First-principles data

r2SCAN+rVV10 gives Cs2TlCuBr4 [Cmcm, orthorhombic] an enthalpy of formation of -1.24 eV per atom.

r2SCAN+rVV10 predicts that Cs3Sc2HfTe6 [C2/m, monoclinic] has an enthalpy of formation of -1.34 eV per atom.

r2SCAN+rVV10 predicts that Mg4GeSe6 [Cc, monoclinic] has an enthalpy of formation of -1.12 eV per atom.

r²SCAN gives Mg3In5 [I4/mmm, tetragonal] an enthalpy of formation of -0.10 eV per atom.

r2SCAN+rVV10 predicts that C4H14Br4N2Pd [P21/c, monoclinic] has an enthalpy of formation of -0.37 eV per atom.

r²SCAN predicts that ScTa(PO4)2(SO4) [Cc, monoclinic] has an enthalpy of formation of -2.57 eV per atom.

r²SCAN gives Sc5MgP6 [C2/m, monoclinic] an enthalpy of formation of -1.45 eV per atom.

r²SCAN gives Nb2VW8 [C2/m] an enthalpy of formation of -0.06 eV per atom.